Simulation summary

| crystal | symmetry | functional | plasma frequency ω_p [eV] | rms Fermi velocity ⟨v_F²⟩^(1/2) [×10⁵ m/s] | ρ_0 × λ [×10⁻¹⁶ Ω m²] | minimum plasma frequency [eV] | maximum plasma energy ħω_p [eV] | figure of merit ρλ along the optimal transport axis [×10⁻¹⁶ Ω m²] |
|---|---|---|---|---|---|---|---|---|
| Lu5Ir3 | P63/mcm | r2SCAN | 2.51 | 3.45 | 29.5 | 2.50 | 2.51 | 28.0 |
| FeNb2Si3 | P63/mmc | r2SCAN | 2.75 | 3.46 | 24.5 | 2.55 | 3.11 | 18.0 |